Crystal  Space group  Case  Functional  Remark  Result
Ca3MgIn12  P4/mmm  neutral helium interstitial defect (He_i), calculated in a cell of 32 atoms  optPBE-vdW  -  density of states within about 0.4 eV of the Fermi level 0.461 states/eV per atom
Sr2PdNi3As4  P-4m2  -  BEEF-vdW  -  density of states within about 0.4 eV of the Fermi level 0.592 states/eV per atom
RbCuTe3  C2/c  -  rev-vdW-DF2  -  density of states within about 0.4 eV of the Fermi level 0.390 states/eV per atom
TaWS2Te2  P-6m2  niobium substitutional on tantalum (NbTa), 25% Nb substitution  LDA  doubtful: the cells may differ in a second way, such as a distortion that only some of them made, so their differences needn't come from the stated change  density of states within about 0.4 eV of the Fermi level 0.613 states/eV per atom
MnAuSe4  P2/m  cadmium substitutional on manganese (CdMn), 12.5% Cd substitution  LDA  -  density of states within about 0.4 eV of the Fermi level 0.419 states/eV per atom; spin polarisation near the Fermi level -40.10 %; net spin moment of the cell 14.78 μB; largest spin moment on one atom 2.323 μB
LaAg2Al2  P4/nmm  -  r²SCAN  -  density of states within about 0.4 eV of the Fermi level 0.569 states/eV per atom
Ru3Co4Ge2Si2  P3m1  -  r²SCAN  -  density of states within about 0.4 eV of the Fermi level 0.742 states/eV per atom; spin polarisation near the Fermi level -24.61 %; largest spin moment on one atom 2.060 μB
ZnC  P63/mmc  nickel substitutional on zinc (NiZn), 6.25% Ni substitution  rVV10  -  density of states within about 0.4 eV of the Fermi level 0.190 states/eV per atom
Ti6Co5Cu  Immm  -  r²SCAN  -  density of states within about 0.4 eV of the Fermi level 0.693 states/eV per atom; spin polarisation near the Fermi level 43.70 %; largest spin moment on one atom 1.431 μB
SrIrCoSi2  I-4m2  Rh substituting for Co, 1 in 5  r²SCAN+rVV10  -  density of states within about 0.4 eV of the Fermi level 0.341 states/eV per atom
ZrW4O12  I4/mmm  niobium substitutional on tungsten (NbW), site fraction 1/8  GGA-PBEsol  -  density of states within about 0.4 eV of the Fermi level 0.249 states/eV per atom
NiCu15  P-6m2  neutral copper-site vacancy (VCu) (site 3 of 5), calculated in a cell of 48 atoms  SOGGA11  -  density of states within about 0.4 eV of the Fermi level 0.389 states/eV per atom
Y3PtAuAgIn3  P3  -  GGA-PBEsol  -  density of states within about 0.4 eV of the Fermi level 0.423 states/eV per atom
1T-ZrTe2  P-3m1  calcium substitutional on zirconium (CaZr), site fraction 1/9  TM  doubtful  density of states within about 0.4 eV of the Fermi level 0.294 states/eV per atom
Sc4Pt2CuZn  C2/m  -  r²SCAN  -  density of states within about 0.4 eV of the Fermi level 0.575 states/eV per atom
NbTeSe  Cm  -  r²SCAN+D3(BJ)-ATM  -  density of states within about 0.4 eV of the Fermi level 0.729 states/eV per atom; energy of mixing from NbSe2 and NbTe2 in the R3m structure 7.988 meV/atom